crystal; space group; system; functional; remark; result
TiSi; Pnma; P on Si's site; r2SCAN meta-GGA; not checked against measurements; "relative formation energy of P (most stable site = 0) under extreme Ti-rich conditions, at which a native defect forms at no energy cost 0.00 eV; relative formation energy of P (most stable site = 0) under extreme Si-rich conditions, at which a native defect forms at no energy cost 0.03 eV; ΔEf relative to the most stable P site (midpoint chemical potentials) 0.00 eV"
TaSi2; P6222; P on Si's site; DFT (PBEsol); not checked against measurements; "relative formation energy of P (most stable site = 0) under extreme Ta-rich conditions, at which a native defect forms at no energy cost 0.00 eV; relative formation energy of P (most stable site = 0) under extreme Si-rich conditions, at which a native defect forms at no energy cost 0.02 eV; ΔEf relative to the most stable P site (midpoint chemical potentials) 0.00 eV"
hexagonal ruthenium metal; P6₃/mmc; P_Ru; RPBE; not checked against measurements; defect formation energy relative to the lowest-energy P site 0.00 eV
Mo3Si; Pm-3n; P on Si's site; DFT (PBEsol); not checked against measurements; "relative formation energy of P (most stable site = 0) under extreme Mo-rich conditions, at which a native defect forms at no energy cost 0.00 eV; relative formation energy of P (most stable site = 0) under extreme Si-rich conditions, at which a native defect forms at no energy cost 0.54 eV; ΔEf relative to the most stable P site (midpoint chemical potentials) 0.00 eV"
hexagonal niobium disilicide; P6₂22; P_Si; RPBE; not checked against measurements; "relative formation energy of P (most stable site = 0) under extreme Nb-rich conditions, at which a native defect forms at no energy cost 0.00 eV; relative formation energy of P (most stable site = 0) under extreme Si-rich conditions, at which a native defect forms at no energy cost 0.02 eV; ΔEf relative to the most stable P site (midpoint chemical potentials) 0.00 eV"
orthorhombic dinickel silicide; Pnma; Pᵢ; DFT (PBEsol); "not checked against measurements; a host atom left its site as it relaxed"; "relative formation energy of P (most stable site = 0) under extreme Ni-rich conditions, at which a native defect forms at no energy cost 4.75 eV; relative formation energy of P (most stable site = 0) under extreme Si-rich conditions, at which a native defect forms at no energy cost 2.58 eV; ΔEf relative to the most stable P site (midpoint chemical potentials) 3.67 eV"
cubic ruthenium aluminide; Pm3̄m; Pᵢ; r2SCAN meta-GGA; "not checked against measurements; a host atom left its site as it relaxed; may not be converged with the cell's size"; "relative formation energy of P (most stable site = 0) under extreme Ru-rich conditions, at which a native defect forms at no energy cost 4.49 eV; relative formation energy of P (most stable site = 0) under extreme Al-rich conditions, at which a native defect forms at no energy cost 3.54 eV; ΔEf relative to the most stable P site (midpoint chemical potentials) 4.01 eV"
cubic molybdenum; Im3̄m; P_Mo; r2SCAN meta-GGA; not checked against measurements; defect formation energy relative to the lowest-energy P site 0.00 eV
orthorhombic titanium disilicide; Cmcm; Pᵢ; r2SCAN meta-GGA; "not checked against measurements; a host atom left its site as it relaxed"; "relative formation energy of P (most stable site = 0) under extreme Ti-rich conditions, at which a native defect forms at no energy cost 5.90 eV; relative formation energy of P (most stable site = 0) under extreme Si-rich conditions, at which a native defect forms at no energy cost 4.69 eV; ΔEf relative to the most stable P site (midpoint chemical potentials) 5.29 eV"
cubic rhodium metal; Fm3̄m; P_Rh; RPBE; not checked against measurements; defect formation energy relative to the lowest-energy P site 0.00 eV
tetragonal tungsten disilicide; I4/mmm; P_Si; DFT (PBEsol); not checked against measurements; "relative formation energy of P (most stable site = 0) under extreme W-rich conditions, at which a native defect forms at no energy cost 0.00 eV; relative formation energy of P (most stable site = 0) under extreme Si-rich conditions, at which a native defect forms at no energy cost 0.00 eV; ΔEf relative to the most stable P site (midpoint chemical potentials) 0.00 eV"
PtSi; Pnma; P on Si's site; DFT (PBEsol); "not checked against measurements; the crystal distorts easily, so it may depend on the cell"; "relative formation energy of P (most stable site = 0) under extreme Pt-rich conditions, at which a native defect forms at no energy cost 0.00 eV; relative formation energy of P (most stable site = 0) under extreme Si-rich conditions, at which a native defect forms at no energy cost 0.24 eV; ΔEf relative to the most stable P site (midpoint chemical potentials) 0.00 eV"
cubic nickel monoaluminide; Pm3̄m; P_Al; r2SCAN meta-GGA; not checked against measurements; "relative formation energy of P (most stable site = 0) under extreme Ni-rich conditions, at which a native defect forms at no energy cost 0.00 eV; relative formation energy of P (most stable site = 0) under extreme Al-rich conditions, at which a native defect forms at no energy cost 0.00 eV; ΔEf relative to the most stable P site (midpoint chemical potentials) 0.00 eV"
orthorhombic zirconium disilicide; Cmcm; P_Si, Si 4c site with nearest-neighbor Si at 2.60 Å; r2SCAN meta-GGA; not checked against measurements; "relative formation energy of P (most stable site = 0) under extreme Zr-rich conditions, at which a native defect forms at no energy cost 0.03 eV; relative formation energy of P (most stable site = 0) under extreme Si-rich conditions, at which a native defect forms at no energy cost 0.03 eV; ΔEf relative to the most stable P site (midpoint chemical potentials) 0.03 eV"
cubic tantalum metal; Im3̄m; Pᵢ; r2SCAN meta-GGA; not checked against measurements; defect formation energy relative to the lowest-energy P site 0.59 eV
orthorhombic rhodium silicide; Pnma; P_Rh; r2SCAN meta-GGA; not checked against measurements; "relative formation energy of P (most stable site = 0) under extreme Rh-rich conditions, at which a native defect forms at no energy cost 6.53 eV; relative formation energy of P (most stable site = 0) under extreme Si-rich conditions, at which a native defect forms at no energy cost 0.32 eV; ΔEf relative to the most stable P site (midpoint chemical potentials) 3.42 eV"
MoSi2; I4/mmm; P on Si's site; r2SCAN meta-GGA; not checked against measurements; "relative formation energy of P (most stable site = 0) under extreme Mo-rich conditions, at which a native defect forms at no energy cost 0.00 eV; relative formation energy of P (most stable site = 0) under extreme Si-rich conditions, at which a native defect forms at no energy cost 0.00 eV; ΔEf relative to the most stable P site (midpoint chemical potentials) 0.00 eV"